Computed values

BiPd₅Mg₄ [P4/mmm], (101)-oriented surface, film thickness 9.5 Å; DFT (PBEsol); calculated band gap 0.0 eV
NiMg₃O₄ [Cmmm]; r2SCAN meta-GGA (remark: doubtful); hole mass (harmonic mean over directions) 1.697 m_e